CaYNiH5 (space group Imm2) by DFT (r2SCAN) -> E_f -0.59 eV per atom
AcBiF6 (space group Pm-3) by r2SCAN, of the electrons alone, at long wavelengths -> index of refraction (n) 1.880, linear birefringence 0.000
MoLaN₃ (space group R3c), temperature: 300, grain: 50 by DFT (r2SCAN) -> largest eigenvalue of κ_lat (r2SCAN, phonon BTE, T = 300 K) 5.42 W m-1 K-1, lattice contribution to the thermal conductivity along the least conducting axis at 300 K, calculated by solving the BTE with the r²SCAN functional 4.81 W m-1 K-1, lattice thermal conductivity anisotropy ratio κ_max/κ_min at 300 K (BTE, r2SCAN) 1.13, mean κ_lat at 300 K with no phonon–isotope scattering (r2SCAN phonon BTE) 5.24 W m-1 K-1, average relative linewidth ⟨Γ/ω⟩ at 300 K from the r2SCAN phonon Boltzmann equation 2.5 %, coherence fraction κC/(κP + κC) at 300 K from r2SCAN BTE calculations 9 %
TiUK₂O₆ (space group C2/m) by DFT (r2SCAN) -> decomposition energy ΔEd (compound minus competing phases) 12 meV/atom
TiP-type HfAs by anisotropic Eliashberg theory in PBEsol -> superconducting transition temperature from anisotropic Eliashberg theory 0.0 K
CZTSe (space group Pmm2) by r2SCAN+rVV10 -> magnetic moment 0.00 Bohr magnetons per atom
BaB₂S₄ (space group P4/nbm), temperature: 300 by DFT (r2SCAN) -> four-phonon scattering fraction for heat-carrying modes at 300 K from the Boltzmann transport equation with r2SCAN 7 %, phonon mean-free-path at a normalised accumulated thermal conductivity of 0.5 at 300 K (Peierls–Boltzmann equation, r²SCAN) 21.2 nm
SrAuSb (space group P-6m2) by isotropic Eliashberg theory in PBEsol -> Tc (isotropic Migdal–Eliashberg) 0.0 K
NaBF4 (space group Pmn21) by DFT (r2SCAN) -> calculated direct gap Eg^dir 9.19 eV
Ga₂CaSe₂Br₂ (space group P3m1) by hybrid DFT (HSE06) -> calculated direct gap Eg^dir 1.91 eV
Ca7Zn4Ga4 (space group Imm2) by r2SCAN+rVV10 -> magnetic moment 0.00 Bohr magnetons per atom
phosphorus triiodide (space group P6₃cm) by rev-vdW-DF2, at 0 K, by one route -> spontaneous polarization 48.4 μC/cm2